## KAg2PO3S in Cm
GAM results
remark: doubtful: it includes the strain energy of another functional's geometry
heat of formation: -1.20 eV/atom

## yttrium scandium aluminum germanide YSc3Al4Ge4 in Cm
PBEsol results
heat of formation: -0.66 eV/atom

## zinc telluride ZnTe in P6_422
SOGGA results
heat of formation: -0.24 eV/atom
measured: ZnTe (F-43m): formation enthalpy = -0.618 eV/atom (298 K)

## barium selenide Ba2Se3 in I4_1md
PET-OMat-S (machine-learned potential) results
heat of formation: -1.58 eV/atom